amorphous SiO2 with 4.1 OH per nm², band of the umbrella of CH3 bonded to C (one mode per cell) at the reacting site after the step O-H* + Si(nPr)Cl3 → O-Si(nPr)Cl2* + HCl, 1.5 nm² cell by r2SCAN+rVV10 (remark: such values missed their lab check in r2SCAN+rVV10; one small patch, and a learned potential made the glass; the product may have lower forms) => harmonic wavenumber 1396 cm-1
silicon (001) (clean, 2x1 reconstruction), band of the symmetric C-H stretch of CH3 bonded to Si (one mode per cell) at the reacting site after the step SiH3CH3(g) → SiH2CH3* + H* (at neighbouring atoms of two dimers in one row (bare Ge and bare Ge)), 2.4 nm² cell by r2SCAN+rVV10 (remark: the product may have lower forms) => harmonic wavenumber 3007 cm-1, anharmonic wavenumber (Morse estimate) 2877 cm-1, harmonic wavenumber with D in place of H 2158 cm-1